Formula & Theory & Calculated Eg [eV] \\
\hline
L12-ordered Au3Ag & DFT-r2SCAN & 0.0 \\